Task: estimate the DFT-r2SCAN result for Cu2HgGeSe2S2 in Fmm2 (remark: may be too low, without LO-TO splitting).
Answer: max. phonon frequency 352 cm⁻¹

Task: estimate the DFT-r2SCAN result for Y4C7 in P21/c (at 300 K).
Answer: phonon frequency at which cumulative κ_lat reaches 50% of the total 65 cm⁻¹ and phonon frequency at which cumulative κ_lat reaches 90% of the total 147 cm⁻¹